Calculated properties

At the transition-state theory on optB88-vdW//r2SCAN+rVV10 (no better than guessing on published processes) level, the initial uptake of SiH3(NSi2H6) with no inhibitor on W(110) (bare) against a-Si₃N₄ terminated by NH₂ at 4.3 per nm² and NH at 4.3 per nm² (precursor pressure at the surface 10 Pa) (remark: r2SCAN+rVV10 missed its lab check on sticking probabilities; first steps on ideal surfaces, not a film's selectivity; one patch of a glass that a learned potential made; the slab has a lower form; this approach missed its lab check on selectivity; uptake on Si3N4 may be too low; uptake on W(110) may be too high) shows a log10 of the W(110)/Si₃N₄ uptake rate ratio at 150 °C of 8.4, a log10 of the W(110)/Si₃N₄ uptake rate ratio at 250 °C of 7.8 and a log10 of the W(110)/Si₃N₄ uptake rate ratio at 350 °C of 7.4.